Computed values

Calculations on potassium uranium tantalum oxide (K₂UTaO₆) (Fm-3m) with r2SCAN+U shifted to the HSE06 gap yield a long-wavelength index of refraction of 2.03, a clamped-ion dielectric permittivity ε(∞) of 4.14, a refractive index at 589 nm of 2.09, an Abbe no. of 27, an energy at which direct absorption first reaches 1 per micrometre of 4.88 eV and a theoretical offset of the absorption onset above the band gap of 1.09 eV.
With r2SCAN shifted to the HSE06 gap, we obtain for barium platinum iridium oxide (BaPtIrO₆) (P312) a long-wavelength index of refraction of 2.67, a clamped-ion dielectric permittivity ε(∞) of 7.11, a refractive index at 589 nm of 3.45, a birefringence in the long-wavelength limit of 0.471, an optical anisotropy Δn (589 nm) of 2.290 and an energy at which direct absorption first reaches 1 per micrometre of 1.51 eV.
Calculations on intermetallic NbRuCuSn (F-43m) with r2SCAN shifted to the HSE06 gap yield a long-wavelength index of refraction of 5.13, a clamped-ion dielectric permittivity ε(∞) of 26.3, a refractive index at 589 nm of 5.53, an energy at which direct absorption first reaches 1 per micrometre of 1.45 eV, a theoretical offset of the absorption onset above the band gap of 0.84 eV and an energy at which direct absorption first reaches 10 per micrometre of 1.50 eV.
With r2SCAN shifted to the HSE06 gap, we obtain for Gd3AlO6 (Cmc21) a long-wavelength index of refraction of 1.92, a clamped-ion dielectric permittivity ε(∞) of 3.67, a refractive index at 589 nm of 1.94, a birefringence in the long-wavelength limit of 0.015, an optical anisotropy Δn (589 nm) of 0.016 and an Abbe no. of 49.